DFT results

Calculations on the aqueous [YF₂(OH)(H₂O)₄] complex (capped octahedral, singlet) with ωB97M-V/SMD//B3LYP-D4 with no outer waters yield an yttrium–fluorine Wiberg bond order (WBO) of 0.56, a Wiberg bond order of the Y–hydroxide bond of 0.59, a smallest Y–O(water) Wiberg bond index (WBI) of 0.24 and a maximum Y–OH₂ Wiberg bond index of 0.26.